## CsScMoWO8 (P3m1)
LDA results
remark: doubtful: it includes the strain energy of another functional's geometry
energy of mixing from CsScMo2O8 and CsScW2O8 in the P-3m1 structure: 0.056 meV/atom